| Formula | Theory | Remark | Result | experiment |
|---|---|---|---|---|
| tetragonal Ni3P(110)/tetragonal Cu2ZnGeS4(110) contact | r2SCAN+rVV10 with HSE06 band edges | this method failed a lab check: a barrier's change between two metals on one substrate | electron barrier height 0.369 eV; hole barrier height 1.29 eV | - |
| Sb(0001) on ZnO(11−20) | r2SCAN+rVV10 with HSE06 band edges | - | electron barrier height 0.531 eV | - |
| P63/mmc MnSb(10-10) on I-42d ZnSiAs2(101) | r2SCAN+rVV10 with HSE06 band edges | this method failed a lab check: a barrier's change between two metals on one substrate | electron barrier height 0.967 eV; hole barrier height 0.727 eV | - |
| cubic Al(111)/hexagonal CdSe(11-20) contact | r2SCAN+rVV10 with HSE06 band edges | this method failed a lab check: a barrier's change between two metals on one substrate | electron barrier height -0.103 eV; hole barrier height 1.56 eV | Al on CdSe: Schottky barrier for electrons 0.36 eV (n-type) |
| monolayer WSe2 contacted by VS2 | r2SCAN+rVV10 with HSE06 band edges | this method failed a lab check: a barrier's change between two contacts, against spectra | electron barrier height 1.75 eV; hole barrier height 0.00296 eV | - |
| cubic Co2FeAl(111)/monoclinic LaNbO4(22-1) contact | r2SCAN+rVV10 with HSE06 band edges | this method failed a lab check: a barrier's change between two metals on one substrate | electron barrier height 1.39 eV; hole barrier height 3.88 eV | - |
| amorphous Al0.5Zn0.5O0.91N0.23/GaN | r2SCAN with hybrid band edges | a learned potential made the glass; this method failed a lab check: barrier for electrons | CBO (Al0.5Zn0.5O0.91N0.23 relative to GaN) 0.637 eV | - |
| cubic LuMg(100)/cubic BaO(100) contact | r2SCAN+rVV10 with HSE06 band edges | this method failed a lab check: a barrier's change between two metals on one substrate | electron barrier height 0.0276 eV; hole barrier height 3.20 eV | - |
| Fm-3m TiN(100) on Cmcm BaZnOS(010) | r2SCAN+rVV10 with HSE06 band edges | this method failed a lab check: a barrier's change between two metals on one substrate | electron barrier height 0.258 eV; hole barrier height 3.12 eV | - |
| Pm-3m TbZn(111) on P-3m1 SnS2(0001) | r2SCAN+rVV10 with HSE06 band edges | this method failed a lab check: a barrier's change between two metals on one substrate; 4f levels left out | electron barrier height 0.208 eV; hole barrier height 2.08 eV | - |
| CdSe(10-10) contacted by Ru | r2SCAN with HSE06 band edges | this method failed a lab check: a barrier's change between two contacts on one III–V crystal; this method failed a lab check: a barrier's change between two nitrides or other such compounds on Si or Ge | electron barrier height -0.274 eV; hole barrier height 1.69 eV | - |
| P63/mmc MnBi(10-10) on Fm-3m Cs2GeF6(110) | r2SCAN+rVV10 with HSE06 band edges | this method failed a lab check: a barrier's change between two metals on one substrate | electron barrier height 2.64 eV; hole barrier height 6.16 eV | - |
| AlSb(110) contacted by Ru | r2SCAN with HSE06 band edges | this method failed a lab check: a barrier's change between two contacts on one III–V crystal; this method failed a lab check: a barrier's change between two nitrides or other such compounds on Si or Ge | electron barrier height 0.629 eV; hole barrier height 0.942 eV | - |
| I4/mmm In(110) on Pnma CaSc2O4(001) | r2SCAN+rVV10 with HSE06 band edges | this method failed a lab check: a barrier's change between two metals on one substrate | electron barrier height 1.66 eV; hole barrier height 3.53 eV | - |
| Cr(110) on brookite-structured TiO2(110) | r2SCAN+rVV10 with HSE06 band edges | - | electron barrier height 0.303 eV | - |
| W(110) (Pm-3n)/tetragonal InGaSb2(112) [zincblende (110)] contact | r2SCAN+rVV10 with HSE06 band edges | this method failed a lab check: a barrier's change between two metals on one substrate | electron barrier height 0.0972 eV; hole barrier height 0.0153 eV | - |